Simulation summary

Within DFT (PBEsol), the HfCo2Si2 (100) surface (I4/mmm, No. 139) (3.7 Å film) is found to have a specific surface energy of 2.62 J m-2.
the beta-Y2Si2O7 (110) surface (C2/m, No. 12) (10.7 Å film) was studied in r2SCAN+rVV10, where its specific surface energy equals 1.27 J m-2.
The (11-20) surface of InGaNAs (R3m) (5.6 Å film) was studied in DFT (PBE), where its specific surface energy equals 0.15 J m-2.
Within PBEsol+D3, the chalcopyrite InCuSe2 (110) surface (I-42d, No. 122) (8.3 Å film) (remark: doubtful: it includes the strain energy of another functional's geometry) is found to have a specific surface energy of 0.59 J m-2.
The (100) surface of TiNbO4 (Cmmm) (13.4 Å film) was studied in DFT (r2SCAN) (remark: doubtful: it includes the strain energy of another functional's geometry), where its specific surface energy equals 0.82 J m-2.
Within PBE+U, the cuprite Cu2O (111) surface (9.7 Å film) is found to have a specific surface energy of 0.83 J m-2.
Within MACE-MPA-0 (machine-learned potential), the ordered Si1.5Ge0.5C (100) surface (Imm2, No. 44) (9.6 Å film) is found to have a specific surface energy of 1.29 J m-2.
Within PET-OMat-S (machine-learned potential), the Ni2Co2Fe (110) surface (I4/mmm, No. 139) (5.3 Å film) is found to have a specific surface energy of 2.49 J m-2.